Simulation summary

crystal; symmetry; case; method; remark; result
BiSO4F; C2/m, #12; -; HSE06; -; "high-frequency dielectric constant 3.05; refraction index 1.75; Δn 0.046; below-bandgap Fresnel reflectance 0.074; electronic polarizability αe 9.96 Å³ per formula unit"
yttrium monoaluminate; Pmc21, #26; -; r2SCAN; -; "powder d_eff 0.45 pm/V; max. d_SHG (all polarizations parallel) 0.88 pm/V; Miller's ratio 0.023 pm/V"
D019 SnFe3; -; -; r2SCAN; -; "percentage change in lattice constant a for a volume change of 1% 0.37; percentage lattice strain Δc/c at 1% volume dilatation 0.26"
Ba3CaO4; Amm2; -; r2SCAN; -; directionally averaged high-frequency permittivity 3.78
SnZnCu2Te2Se2; C2, #5; hole-type charge carriers; HSE06+SOC; -; "Seebeck coefficient (1e+18 cm⁻³ doping, 900 K) -45 μV K⁻¹; Seebeck coefficient (1e+19 cm⁻³ doping, 900 K) 366 μV K⁻¹; Seebeck coefficient (1e+20 cm⁻³ doping, 900 K) 243 μV K⁻¹; Seebeck coefficient (1e+21 cm⁻³ doping, 900 K) 110 μV K⁻¹"
C54 titanium disilicide; -; Si 2p3/2 level; HSE06; -; binding energy EB (EF = 0) 98.98 eV
ordered CdTe0.5Se0.5; P3m1, #156; -; r²SCAN and r²SCAN+rVV10; -; static dielectric constant 10.2
bridgmanite (MgSiO3); Pnma; electrons; r²SCAN+SOC; -; "(S²σ/τ)_max at T = 300 K 2.7 ×10¹⁰ W/(m K² s); (S²σ/τ)_max at T = 600 K 7.6 ×10¹⁰ W/(m K² s); (S²σ/τ)_max at T = 900 K 14 ×10¹⁰ W/(m K² s)"
Ru5Nb3B2; P4/mbm, #127; -; r²SCAN+SOC; The undoped crystal's own electrons and holes change the coefficient by 10 μV/K or more up to 10²¹ per cm³ at 300 K, up to 10²¹ at 600 K and up to 10²¹ at 900 K, and the second set's often at heavier doping and lower temperature too. Those values hang on the overlap, and on giving electrons and holes the same relaxation time. r2SCAN can close a real gap; "intrinsic Seebeck coefficient at 300 K 7 μV K⁻¹; intrinsic Seebeck coefficient at 600 K 8 μV K⁻¹; intrinsic Seebeck coefficient at 900 K 5 μV K⁻¹"
Ni2SiP4O14; C2/c, #15; -; HSE06; -; "high-frequency dielectric constant 2.65; refraction index 1.63; Δn 0.022; below-bandgap Fresnel reflectance 0.057; electronic polarizability αe 20.9 Å³ per formula unit"
SnMn2Sr2O8; C2/m, #12; -; r²SCAN+U; -; "energy above the hull (EAH) 53 meV atom⁻¹; density ρ 5.08 g/cc; formation energy per atom including spin-orbit coupling -2.361 eV per atom"
Ag2Sr5O8; I4/mmm, #139; -; r2SCAN; -; "root-mean-square displacement of silver along the c axis at 298 K 0.078 angstrom; rms displacement of Ag perpendicular to c at 298 K 0.070 angstrom; root-mean-square displacement of strontium along the c axis at 298 K 0.091 angstrom; rms displacement of Sr perpendicular to c at 298 K 0.090 angstrom; root-mean-square displacement of oxygen along the c axis at 298 K 0.096 angstrom; rms displacement of O perpendicular to c at 298 K 0.089 angstrom"
Ca2MgSbAs; Cmc21; at 600 K; r²SCAN+rVV10; -; "upper cut-off frequency enclosing 50% of the integrated spectral thermal conductivity κ(ω) 46 1/cm; upper cut-off frequency enclosing 90% of the integrated spectral thermal conductivity κ(ω) 114 1/cm"
huntite-type yttrium gallium borate; -; free carriers (electrons); HSE06+SOC; -; "Seebeck coefficient (1e+18 cm⁻³ doping, 300 K) -423 μV K⁻¹; Seebeck coefficient (1e+19 cm⁻³ doping, 300 K) -234 μV K⁻¹; Seebeck coefficient (1e+20 cm⁻³ doping, 300 K) -107 μV K⁻¹; Seebeck coefficient (1e+21 cm⁻³ doping, 300 K) -48 μV K⁻¹"
NiBaN3; C2/m, #12; free carriers (electrons); r²SCAN+SOC; "The undoped crystal's own electrons and holes change the coefficient by 10 μV/K or more up to 10¹⁹ per cm³ at 600 K and up to 10²⁰ at 900 K, and the second set's often at heavier doping and lower temperature too. Those values hang on the gap, and on giving electrons and holes the same relaxation time. r2SCAN usually makes a gap too narrow. HSE06 gives these bands a gap of 1.66 eV; The electrons are so heavy that they may hop rather than move in bands, which the calculation assumes"; "(S²σ/τ)_max at T = 300 K 7.9 ×10¹⁰ W/(m K² s); (S²σ/τ)_max at T = 600 K 9.0 ×10¹⁰ W/(m K² s); (S²σ/τ)_max at T = 900 K 8.1 ×10¹⁰ W/(m K² s)"
copper thiogallate; Pmn21, #31; -; r²SCAN+SOC; The undoped crystal's own electrons and holes change the coefficient by 10 μV/K or more up to 10¹⁹ per cm³ at 300 K, up to 10²⁰ at 600 K and up to 10²⁰ at 900 K, and the second set's often at heavier doping and lower temperature too. Those values, of which some even have their sign reversed, hang on the gap, and on giving electrons and holes the same relaxation time. r2SCAN can close a real gap. HSE06 gives these bands a gap of 0.73 eV; "undoped conductivity σ along lattice vector a divided by scattering time τ at 300 K 1.2 ×10¹⁸ per Ω m s; undoped conductivity σ along lattice vector a divided by scattering time τ at 600 K 3.2 ×10¹⁸ per Ω m s; undoped conductivity σ along lattice vector a divided by scattering time τ at 900 K 5.8 ×10¹⁸ per Ω m s; ratio of b-axis electrical conductivity to relaxation time at 300 K without doping 0.44 ×10¹⁸ per Ω m s; ratio of b-axis electrical conductivity to relaxation time at 600 K without doping 1.2 ×10¹⁸ per Ω m s; ratio of b-axis electrical conductivity to relaxation time at 900 K without doping 2.1 ×10¹⁸ per Ω m s"